DFT results

cleavage of Si2H6* to 2 SiH3* on Si-terminated C54-TiSi2(111) at 1.7 C6H6 nm⁻² precoverage, 1.82 nm² cell
functional: harmonic transition-state theory on optB88-vdW//rev-vdW-DF2
remark: the same calculation in rev-vdW-DF2 missed its lab check on clean surfaces' barriers; an adsorbed state may be short-lived; it may split as it lands; the saddle is mainly another motion than the bond's breaking; further bonds break past the saddle
lg(k_fwd/s⁻¹) at 200 °C: 9.2
lg(k_fwd/s⁻¹) at 300 °C: 9.7
lg(k_fwd/s⁻¹) at 400 °C: 10.0

monoclinic (P21/c) HfO2 with uncompensated vacancies on 1.56% of the O sites, clamped to the polar phase's (001) plane at 0% biaxial strain, in its own lowest orientation, Hf32O63 cell
functional: DFT (PBEsol)
remark: not checked against measurements
relative energy with respect to the ferroelectric Pca2_1 film: -49.4 meV per formula unit

non-crystalline In–Ga–Zn oxide with [In]:[Ga]:[Zn] = 3:2:1, O atom (neighbours Ga at 1.94 Å (which has 5 O), Ga at 2.08 Å (6 O), In at 2.14 Å (6 O), In at 2.29 Å (6 O)), defect-free, quenched sample 5, 1 eV broadening, energy scale calibrated to ZnO's measured peak
functional: LAK with a full core hole on r2SCAN geometries
remark: not checked against measurements; a learned potential made the glass
absolute height of the 1st of 3 peaks in the oxygen K-edge absorption spectrum: 1.07 Mb
O K-edge XANES peak height (absolute cross section, 2nd of 3 peaks): 0.90 Mb
O K-edge XANES intensity at the top of peak 3 of 3 (as a cross section): 0.95 Mb

cubic Y2O3, complex of Zr at the Y position and Ge at the Y position, charge -2, on the Y site with 6 O at 2.25 to 2.33 Å and the Y site with 6 O at 2.28 Å, atom: O with 1 Zr at 1.97 Å and 2 Y at 2.21 to 2.32 Å, 2.0 Å from the defect
functional: PBEsol ΔSCF on r2SCAN geometries
remark: such values missed their lab check
change in oxygen 1s binding energy from its perfect-crystal value: -0.87 eV

amorphous MgAl2O4, one H2O molecule, at one cell's lowest site, centred 1.96 Å from the nearest atom of the undisturbed glass, closest contact H to O 1.49 Å
functional: rev-vdW-DF2 on r2SCAN+rVV10 geometries
remark: not checked against measurements; a learned potential made the glass; for the intact gas, which may also react with the glass
E_sol (vs. free gas, < 0 if bound): -0.29 eV

bare monoclinic HfO2(001), surface Hf atom (bonded to 6 O, and to Cl of the adsorbate; 1.0 Å below the adsorbate-free surface's top heavy atom) beside reacted Si2Cl6 (split into Cl4Si2 (on O) and 2 × Cl (on Hf)), coverage 0.95 per nm²
functional: r2SCAN+rVV10
remark: the surface is metastable, as it has a lower form; other products may be lower
minimum bond distance r_min(Hf–O): 1.96 Å
distance from Hf to its farthest bonded O neighbor: 2.36 Å
length of the Hf-Cl bond to the adsorbed species: 2.54 Å

an antiparallel bilayer of MgBr2 on SnSe2 in AbC AcB stacking, sites lettered from the bottom, anions in capitals, strained to a common lattice
functional: rev-vdW-DF2
remark: not checked against measurements; sensitive to the choice of valence shells
d_int (distance between the layers' facing atomic planes): 3.221 Å

amorphous HfO2 on amorphous In2O3, Hf atom (bonded to 6 O at 1.94 to 2.22 Å; 2.4 Å from the defect's centre; 0.7 Å into the amorphous HfO2 from the interface) at an O vacancy (charge +2; 1.3 Å into the amorphous In2O3 from the interface) in a stack
functional: HSE06 ΔSCF
remark: atoms' shifts narrowly missed their lab check; one small model of the interface; includes a wider rearrangement of the stack; the frozen core made Hf's shifts 21% too large in test molecules
Hf 4f core-electron binding energy shift (ΔCEBE), zeroed at the interior average of the amorphous HfO2 film without the defect: -0.22 eV